DFT results

Task: estimate the HSE06 result for orthorhombic Li2VO2N [Cmc2_1, #36].
Answer: theoretical least direct gap 3.59 eV

Q: What does HSE06 give for rhombohedral ordered GeTe0.8Se0.2 [R3m, #160]?
A: The theoretical least direct gap is 1.06 eV.

Q: What does HSE06 give for Ra2BaI3F3 [P4/nmm]?
A: The theoretical least direct gap is 5.19 eV.

Q: What does r2SCAN+rVV10 give for tetragonal CsPb2Cl5?
A: The theoretical least direct gap is 4.39 eV.

Task: estimate the HSE06 result for tetragonal Ga2GeI2 [I-4m2, #119].
Answer: theoretical least direct gap 1.66 eV

Q: What does HSE06 give for rhombohedral Pb3Sb2Te2S4 [R-3m, #166]?
A: The theoretical least direct gap is 0.61 eV.

Q: What does HSE06 give for monoclinic ScTaO3F2 [Pc, #7]?
A: The theoretical least direct gap is 5.11 eV and the theoretical band gap with spin-orbit coupling is 4.43 eV.

Q: What does rev-vdW-DF2 give for β-SnSe?
A: The theoretical least direct gap is 0.31 eV.
Experimentally, SnSe (Pnma) has a smallest direct gap of 1.3 eV.

Task: estimate the r2SCAN result for hexagonal Rb4BaW3O12 [P6_3, #173].
Answer: theoretical least direct gap 5.12 eV

Task: estimate the r2SCAN+rVV10 result for tetragonal Ba2HgTeO6 [I4/m, #87].
Answer: theoretical least direct gap 1.06 eV

Q: What does HSE06 give for CsBr2Cl [P4/mmm]?
A: The theoretical least direct gap is 2.95 eV.

Task: estimate the HSE06 result for monoclinic Tl3SCl [C2/m, #12].
Answer: theoretical least direct gap 1.57 eV